Computed values

formula	system	method	remark	electronic adsorption energy ΔE_ads, exothermic negative [eV]
SiMe2(NMe2)2 adsorbed on amorphous SiO2 with 4.1 OH per nm²	intact molecule, surface coverage 0.69 nm^-2	rev-vdW-DF2//r2SCAN+rVV10	the same calculation in r2SCAN+rVV10 missed its lab check; one small patch, and a learned potential made the glass; the surface is metastable, as it has a lower form	-1.23
pyridine adsorbed on hydroxylated monoclinic HfO2(-111), with 2.3 terminal OH, 2.3 bridging OH and 2.3 H2O per nm²	coverage 0.76 per nm², intact	RPBE-D3//r2SCAN+rVV10	not checked against measurements	-1.03